First-principles data

r2SCAN run on palmierite-type strontium orthovanadate finished: formation energy = -3.1 eV per atom